{"formula": "LaVS4", "sg": "P1, triclinic", "xc": "r2SCAN+rVV10", "theoretical density [g/cm³]": 4.25, "E_hull (compound itself excluded from the hull) [meV per atom]": 147, "E_coh [eV atom⁻¹]": 5.06}
{"formula": "TiMn8Ir5", "sg": "Cmmm, orthorhombic", "xc": "DFT (r2SCAN)", "V/N [Å³/atom]": 13.9}
{"formula": "Ba3Mn2As2Te2(10-14) surface", "sg": "R-3m, rhombohedral", "xc": "r2SCAN+rVV10", "remark": "may be polar", "surface energy [J m⁻²]": 0.63}
{"formula": "In2AlAsP2", "sg": "Cc", "xc": "r2SCAN+rVV10", "theoretical density [g/cm³]": 4.46, "E_hull (compound itself excluded from the hull) [meV per atom]": 19, "E_coh [eV atom⁻¹]": 3.66}
{"formula": "V2Mn3Ge", "sg": "P6_3/mmc, hexagonal", "xc": "DFT (r2SCAN)", "maximum local moment m_max [μB]": 2.77, "net magnetization [T]": 0.51, "absolute spin polarisation at the Fermi level [%]": 21}
{"formula": "CeVF6", "sg": "C2/m", "xc": "r2SCAN+U", "remark": "not an altermagnet", "current spin polarization along the optimal direction [%]": 0.00, "largest altermagnetic band splitting [eV]": 0.00, "mean altermagnetic spin-splitting energy ⟨ΔE⟩ [eV]": 0.000}
{"formula": "KTiTe2", "sg": "R-3m, rhombohedral", "case": "j: 0.0, bands: r2scan, kelvin: 600", "xc": "r2SCAN+DMFT on the frontier bands at 600 K with J = 0 eV, paramagnetic", "long-lived local moment along one axis from paramagnetic DMFT on the frontier bands [μB]": 1}
{"formula": "Sr3MnO4", "sg": "Pca2_1, orthorhombic", "xc": "DFT (r2SCAN)", "spin-spiral stabilization energy relative to the most stable collinear configuration [meV per magnetic atom]": 2.6, "spin-spiral turn angle between the closest neighbors that turn, measured from collinear alignment [°]": 74}
{"formula": "yttrium metaborate", "sg": "P-1, triclinic", "xc": "hybrid DFT (HSE06)", "calculated direct gap Eg^dir [eV]": 7.64}
{"formula": "FeNiSi", "sg": "Pnma", "case": "(112) surface", "xc": "DFT (r2SCAN)", "surface energy [J m⁻²]": 2.00}
{"formula": "PbCu2O2", "sg": "C2/c, monoclinic", "xc": "DFT (r2SCAN)", "elastic shear modulus [GPa]": 20, "E [GPa]": 53}
{"formula": "Ba2SnMo2N4", "sg": "P1", "xc": "DFT (r2SCAN)", "theoretical density [g/cm³]": 5.14, "E_hull (compound itself excluded from the hull) [meV per atom]": 121, "E_coh [eV atom⁻¹]": 4.90, "total density of states (TDOS) at EF [per eV per atom]": 0.38}